wurtzite AlN (space group P63mc), Li on Al's site next to interstitial H, charge +1, spin 1, about Cs symmetry by HSE (remark: the ground state is unsure) => net spin on all the Al atoms 0.00 electrons, net spin on all the H atoms 0.01 electrons, net spin on all the Li atoms 0.09 electrons, net spin on all the N atoms 1.90 electrons
alpha-Al2O3 (space group R-3c), N on O's site next to interstitial Cu, charge +2, spin 1, about C1 symmetry by r²SCAN on HSE06 geometries => net spin on all the Al atoms 0.01 electrons, net spin on all the Cu atoms 0.87 electrons, net spin on all the N atoms 0.39 electrons, net spin on all the O atoms 0.73 electrons